Calculated properties

We ran optB88-vdW//r2SCAN+rVV10 on the reaction N-H* + Mo(MeCp)(CO)2(NO) → N-Mo(CO)2(NO)* + MeCpH (Mo(MeCp)(CO)2(NO) = dicarbonyl(methylcyclopentadienyl)(nitrosyl)molybdenum) on amorphous Si3N4 with surface densities of 4.3 NH2 and 4.3 NH per nm² (1.16 nm² of surface per supercell) (remark: not checked against measurements; its edge-sharing tetrahedra may be unusually reactive; one patch of a glass that a learned potential made; the slab has a lower form) and found that its reaction energy (from the separated reactants to the adsorbed products) is 0.08 eV, its reaction energy (from the separated reactants to the separated products) is 0.53 eV, its reaction energy (from the separated reactants to the separated products, with the surface annealed) is 0.21 eV and its desorption energy of the gaseous product is 0.44 eV.